orthorhombic In₂Te₃ (No. 42) by rev-vdW-DF2 → average DOS within approximately ±0.2 eV of the Fermi level 0.401 states/eV per atom
orthorhombic Au₇PtTi (No. 44) by r²SCAN+SOC → average DOS within approximately ±0.2 eV of the Fermi level 0.630 states/eV per atom
tetragonal GaZn₃Au₄Ca₂ (No. 115), -4.5% uniaxial strain along [110] by r²SCAN → average DOS within approximately ±0.2 eV of the Fermi level 0.382 states/eV per atom, strain energy per atom 7.479 meV per atom, uniaxial stress (tension positive) -2.902 GPa
trigonal Cd₂PbSe₂Te (No. 156), on the lattice of PbMg2Se2Te by GGA-PBEsol → average DOS within approximately ±0.2 eV of the Fermi level 0.098 states/eV per atom
orthorhombic Co₂TaSc₂ (No. 65) by BEEF-vdW → average DOS within approximately ±0.2 eV of the Fermi level 1.174 states/eV per atom
trigonal NiTiB (No. 164), on the lattice of TiAuB by LDA → average DOS within approximately ±0.2 eV of the Fermi level 0.707 states/eV per atom
tetragonal Al₆MnBa (No. 123) by LDA → average DOS within approximately ±0.2 eV of the Fermi level 0.635 states/eV per atom, spin polarisation near the Fermi level -39.67 %, arithmetic mean of the Voigt and Reuss shear moduli 36.49 GPa, Young's modulus (Voigt–Reuss–Hill average) 93.19 GPa, elastic stiffness coefficient c11 116.6 GPa, elastic stiffness coefficient c12 31.43 GPa
orthorhombic FeLi₄N₂ (No. 71) by r²SCAN+rVV10 → average DOS within approximately ±0.2 eV of the Fermi level 0.347 states/eV per atom, spin polarisation near the Fermi level 62.34 %, highest spin moment of any atom 2.284 μB
SnHfMoS6 (P3m1) by LDA → average DOS within approximately ±0.2 eV of the Fermi level 0.217 states/eV per atom
Ni3ZnAl2 (P4/mmm) by GGA-PBEsol → average DOS within approximately ±0.2 eV of the Fermi level 0.462 states/eV per atom
tetragonal GaNi₈ (No. 139) by r²SCAN+SOC → average DOS within approximately ±0.2 eV of the Fermi level 1.023 states/eV per atom, highest spin moment of any atom 0.569 μB, largest magnitude of the atomic orbital moment μL 0.036 μB
tetragonal CuPd₂Hf (No. 139) by GGA-PBEsol → average DOS within approximately ±0.2 eV of the Fermi level 0.368 states/eV per atom, average Fermi velocity 5.446 10⁵ m/s
tetragonal GaIn₂SbAs₄ (No. 121), on the lattice of In2GaAlAs4 by r²SCAN+SOC → average DOS within approximately ±0.2 eV of the Fermi level 0.236 states/eV per atom
rhombohedral Co₄TaTi₃ (No. 166) by PBEsol+SOC → average DOS within approximately ±0.2 eV of the Fermi level 1.041 states/eV per atom
cubic SrVO3 (Pm-3m), +1.5% uniaxial strain along [110] by rSCAN → average DOS within approximately ±0.2 eV of the Fermi level 0.301 states/eV per atom, spin polarisation near the Fermi level 85.99 %
tetragonal InIr₄Sr₂Ge₃ (No. 115), on the lattice of Ca2Ir4InGe3 by GGA-PBEsol → average DOS within approximately ±0.2 eV of the Fermi level 0.442 states/eV per atom
rhombohedral SbBSe (No. 166) by LDA → average DOS within approximately ±0.2 eV of the Fermi level 0.144 states/eV per atom
Pd2AlPb3 (Fmm2) by r²SCAN → average DOS within approximately ±0.2 eV of the Fermi level 0.379 states/eV per atom, arithmetic mean of the Voigt and Reuss shear moduli 22.74 GPa, Young's modulus (Voigt–Reuss–Hill average) 61.67 GPa, Hill-averaged Poisson ratio 0.356, polycrystalline P-wave velocity 3.051 km/s, shear sound speed (polycrystalline) 1.444 km/s
monoclinic TlGeTe₃ (No. 11), at 2 GPa by HSE (remark: doubtful: the cells may differ in a second way, such as a distortion that only some of them made, so their differences needn't come from the stated change) → average DOS within approximately ±0.2 eV of the Fermi level 0.281 states/eV per atom
Ag4InSn2Sb (Pmm2) by AM05 → average DOS within approximately ±0.2 eV of the Fermi level 0.400 states/eV per atom
monoclinic Hg₄PbS₃Se₂ (No. 12) by LDA → average DOS within approximately ±0.2 eV of the Fermi level 0.120 states/eV per atom
PdZn4 (Immm), on the lattice of PdCu4 by HSE → average DOS within approximately ±0.2 eV of the Fermi level 0.221 states/eV per atom
rhombohedral InAu₂RhLa₄ (No. 166) by r²SCAN → average DOS within approximately ±0.2 eV of the Fermi level 0.615 states/eV per atom
tetragonal Ru₃V₅ (No. 123), +2.25% biaxial strain in the (001) plane by GGA-PBEsol → average DOS within approximately ±0.2 eV of the Fermi level 1.126 states/eV per atom, strain energy per atom 17.27 meV per atom, mean biaxial stress (tension positive) 9.459 GPa